Computed values

When orthorhombic Zn<sub>6</sub>Se<sub>4</sub>TeS [C222] is calculated with r2SCAN meta-GGA, the formation energy is -0.80 eV/atom.